When an O vacancy near the interface of SiO2 on polar GaN surfaces (0.7 Å into the amorphous SiO2 from interface 1, the Ga face, (0001), of GaN against SiO2, at a site bonded to 2 Ga + 1 Si) is calculated with HSE (remark: one site in one model; shallow levels aren't counted), the preferred charge state in the p-type limit (Fermi level at the GaN VBM) is 2 e and the lowest-energy charge state with the Fermi level at the GaN CBM is 0.00 e.

We ran HISS on an interstitial H atom near the interface of Al2O3 with GaN(0001) (4.6 Å into the amorphous Al2O3 from interface 2, the N face, (000-1), of GaN against Al2O3, bonded to 1 O at charge +1, bonded to 1 Al at charge -1) (remark: one site in one model; shallow levels aren't counted; its depth differs with its charge) and found that its preferred charge state in the p-type limit (Fermi level at the GaN VBM) is 1 e and its lowest-energy charge state with the Fermi level at the GaN CBM is -1 e.

We ran HSE on a three-Ga-backed N dangling-bond trap near Si3N4 on polar-face GaN (1.1 Å into the GaN from interface 2, the N face, (000-1), of GaN against Si3N4) (remark: one site in one model; shallow levels aren't counted) and found that its preferred charge state in the p-type limit (Fermi level at the GaN VBM) is 0.00 e and its lowest-energy charge state with the Fermi level at the GaN CBM is -1 e.

We ran HISS on an N vacancy near the interface of pseudomorphic Al0.25Ga0.75N on GaN(0001) (6.2 Å into the GaN from interface 2, the N face, (000-1), of GaN against Al0.25Ga0.75N, at a site bonded to 4 Ga) (remark: one site in one model; shallow levels aren't counted) and found that its preferred charge state in the p-type limit (Fermi level at the GaN VBM) is 3 e and its lowest-energy charge state with the Fermi level at the GaN CBM is -1 e.